trigonal ordered W0.75Mo0.25S1.25Se0.75 (#156) (+1.6% uniaxial strain along [11-20], other dimensions held) was studied in rVV10, where its strain energy equals 3.025 meV/atom and its uniaxial stress (tension positive) equals 3.026 GPa.